| crystal | symmetry | functional | formation energy [eV/atom] |
|---|---|---|---|
| Co$_{2}$LaB$_{2}$ | I4/mmm, No. 139 | PBE | -0.48 |
| Ba$_{2}$Ge | P4$_{2}$/mnm, No. 136 | PBE | -0.36 |
| IrOs$_{2}$CoRe$_{4}$ | Amm2, No. 38 | r2SCAN | -0.11 |
| HgFeCsAs | P4/nmm, No. 129 | r2SCAN | -0.35 |